CoPdPt3Ni4 (Fmm2) was studied in r2SCAN meta-GGA, where its mean distance from Pd to its 12 nearest neighbours equals 2.653 Å.

Mn2FePtPd8 (Cm) was studied in r2SCAN meta-GGA, where its mean distance from Pd to its 12 nearest neighbours equals 2.749 Å.

Within r2SCAN meta-GGA, PdCoPt6Fe8 (P-1) is found to have a mean distance from Pd to its 12 nearest neighbours of 2.720 Å.

Within DFT (PBEsol), Ni4Pt3PdFe4Co4 (C2/m) is found to have a mean distance from Pd to its 12 nearest neighbours of 2.568 Å and a mean distance from Pt to its 12 nearest neighbours of 2.570 Å.

Cd2Pd3Ag3 (Fmmm) was studied in r2SCAN meta-GGA, where its mean distance from Pd to its 12 nearest neighbours equals 2.879 Å.

Within r2SCAN meta-GGA, IrNiPd4 (Amm2) is found to have a mean distance from Pd to its 12 nearest neighbours of 2.732 Å.

Within r2SCAN meta-GGA, Hg4Ag2Pd3 (Fmm2) is found to have a mean distance from Pd to its 12 nearest neighbours of 2.933 Å.

Within DFT (PBEsol), Sn4Cu6Pd5Co (Fmmm) is found to have a mean distance from Pd to its 12 nearest neighbours of 2.743 Å.

SnAuPd4Cu2 (Amm2) was studied in r2SCAN meta-GGA, where its mean distance from Pd to its 12 nearest neighbours equals 2.778 Å.

Within DFT (PBEsol), MnFeCo3Ni2Pd (P-1) is found to have a mean distance from Pd to its 12 nearest neighbours of 2.518 Å.

In2Au3PdNi3 (Cm) was studied in r2SCAN meta-GGA, where its mean distance from Pd to its 12 nearest neighbours equals 2.810 Å and its mean distance from Ni to its 12 nearest neighbours equals 2.789 Å.